[vdW-DF] In2AlGa2P3S3 [Pmm2]: energy relative to the composition-weighted average of In2Ga3P3S3 and In2Al3P3S3 in their Pmm2 forms = 8.597 meV atom⁻¹